## SiO2(101) (α-cristobalite, 4.9 single silanols/nm²), reaction O-Sn(iPr)(NMe2)2* + NH3 → O-Sn(iPr)(NH2)(NMe2)* + HNMe2 (co-reactant's ligand exchange; following O-H* + Sn(iPr)(NMe2)3 → O-Sn(iPr)(NMe2)2* + HNMe2; the grafted Sn is bonded to one O of the surface), 1.63 nm² cell
r²SCAN+rVV10 results
remark: the saddle covers only part of the step
Sn-N distance at the transition state (a bond that the reaction forms): 2.13 Å
H-O distance at the transition state (a bond that the reaction forms): 1.23 Å
H-N distance at the transition state (a bond that the reaction forms): 1.04 Å
N-H distance at the transition state (a bond that the reaction breaks): 1.25 Å
O-H distance at the transition state (a bond that the reaction breaks): 1.79 Å
Sn-N distance at the transition state (a bond that the reaction breaks): 2.57 Å